First-principles data

With r2SCAN, we obtain for CaCu8Sc3 [#156] a permittivity at 633 nm (ε1) of -7.4 and a permittivity at 633 nm (ε2) of 12.
Calculations on AgAu6Sn [#38] with r2SCAN yield a permittivity at 633 nm (ε1) of -17 and a permittivity at 633 nm (ε2) of 10.
With r2SCAN, we obtain for Cu3Ge2Sr [#12] a permittivity at 633 nm (ε1) of -3.6 and a permittivity at 633 nm (ε2) of 14.
Calculations on LaRh2Zn2 [#139] with r2SCAN yield a permittivity at 633 nm (ε1) of -1.4 and a permittivity at 633 nm (ε2) of 22.
Calculations on AgPd4Y [#216] with r2SCAN yield a permittivity at 633 nm (ε1) of -3.4 and a permittivity at 633 nm (ε2) of 19.
With r2SCAN, we obtain for CSc2 [#162] a permittivity at 633 nm (ε1) of 0.07 and a permittivity at 633 nm (ε2) of 16.
With r2SCAN, we obtain for Eu2O7Tc2 pyrochlore a permittivity at 633 nm (ε1) of 5.9 and a permittivity at 633 nm (ε2) of 1.8.
Calculations on Ca3Ag8 [Im-3m] with r2SCAN yield a permittivity at 633 nm (ε1) of -13 and a permittivity at 633 nm (ε2) of 7.6.
Calculations on HfRhZr2 [#63] with r2SCAN yield a permittivity at 633 nm (ε1) of -4.6 and a permittivity at 633 nm (ε2) of 26.
With r2SCAN, we obtain for Ag3GaSr4 [#25] a permittivity at 633 nm (ε1) of -6.7 and a permittivity at 633 nm (ε2) of 9.3.
With r2SCAN+rVV10, we obtain for AuSe2Br [Cm] a permittivity at 633 nm (ε1) of 6.5 and a permittivity at 633 nm (ε2) of 18.
With r2SCAN, we obtain for AgPdSe4 [#13] a permittivity at 633 nm (ε1) of 8.5 and a permittivity at 633 nm (ε2) of 14.
With r2SCAN, we obtain for B2Co3Sc [#191] a permittivity at 633 nm (ε1) of -2.2 and a permittivity at 633 nm (ε2) of 20.
Calculations on NRhSr2 [#123] with r2SCAN+rVV10 yield a permittivity at 633 nm (ε1) of 1.2 and a permittivity at 633 nm (ε2) of 7.0.
With r2SCAN, we obtain for InNY2 [#63] a permittivity at 633 nm (ε1) of 5.6 and a permittivity at 633 nm (ε2) of 13.
With r2SCAN, we obtain for ScHfZnGa [P4mm] a permittivity at 633 nm (ε1) of -1.9 and a permittivity at 633 nm (ε2) of 33.